First-principles data

- Cs2HgSnTe4(100) surface in I-42m, No. 121, 13.5 Å thin film: SG4 ionization potential 4.9 eV
- (11-20) MgCd<sub>2</sub>STe<sub>2</sub> surface in P3m1, thickness t = 11.0 Å: WC ionization potential 5.5 eV